Calculated properties

SrEuAl3O7 in Cmm2 by DFT (r2SCAN) -> average volume per atom 13.2 Å³ per atom
Sc6Ni5Ga in Cmmm by DFT (r2SCAN) -> σ_abs/V for a small spherical nanoparticle in water at λ = 400–700 nm 18 μm²/μm³, σ_abs/V for a small spherical nanoparticle in water at λ = 700–1350 nm 11 μm²/μm³
Hf3CuC in Cmcm by DFT (r2SCAN) -> B_0 158 GPa
Tl8Pb in I4/mmm by DFT (r2SCAN) -> ΔE_f 0.01 eV atom⁻¹